Q: What does PBEsol give for Si: silicon with 3 Si added, in charge state +2, structure d22a92?
A: The ΔE vs. initial structure is -0.53 eV.

Q: What does PBEsol give for GaN: GaN with 1 F, 1 Mg and 2 H added, and 1 Ga and 1 N removed, in charge state +1, structure 65cd3a?
A: The ΔE vs. initial structure is -0.10 eV.

Task: estimate the PBEsol result for HfO2: monoclinic HfO2 with 1 N, 1 Si and 1 H added, and 1 O removed, in charge state +2, structure dbcb93.
Answer: ΔE vs. initial structure -1.32 eV

Q: What does PBEsol give for SiC: 4H-SiC with 1 C and 2 N added, structure a892cc?
A: The ΔE vs. initial structure is -0.94 eV.

Q: What does r²SCAN give for SiO2: α-quartz with 2 H added, in charge state +2, structure 729020?
A: The ΔE vs. initial structure is -0.20 eV.

Q: What does PBEsol give for Ru: the Ru(0001) surface with 1 F and 2 H added, structure 93ef1a?
A: The ΔE vs. initial structure is -3.74 eV.

Q: What does PBEsol give for Ge: germanium with 1 F and 1 Ge added, in charge state +1, structure e71005?
A: The ΔE vs. initial structure is -1.11 eV.

Task: estimate the r²SCAN result for ZrO2: monoclinic ZrO2 with 1 N, 1 Ti and 1 H added, and 1 Zr removed, in charge state −2, structure c2516b.
Answer: ΔE vs. initial structure -3.38 eV

Task: estimate the PBEsol result for Cu: the Cu(111) surface with 2 C and 3 O added, structure 8e3914.
Answer: ΔE vs. initial structure -0.90 eV

Task: estimate the PBEsol result for AlN: AlN with 5 N added, in charge state +2, structure 628b85.
Answer: ΔE vs. initial structure -0.10 eV